Pd$_{6}$BC [P312]
functional: PET-OMAD-S (machine-learned potential)
enthalpy of formation: -0.1 eV atom⁻¹

Ta$_{8}$Au [I4/mmm], (001)-oriented surface, thickness t = 3.4 Å
functional: HSE06 hybrid DFT
E$_{vac}$ − E$_{F}$: 3.8 eV

La$_{3}$Y$_{2}$Sn$_{3}$ [P6$_{3}$/mcm], neutral missing La atom, 32 atoms/cell
functional: DFT (PBEsol)
D(E) averaged from about 0.4 eV below to about 0.4 eV above E$_{F}$: 1.022 states/eV per atom

full-Heusler TiRu$_{2}$Ge, (110)-oriented surface, thickness t = 8.5 Å
functional: DFT (PBEsol)
surface energy per unit area: 2.5 J m-2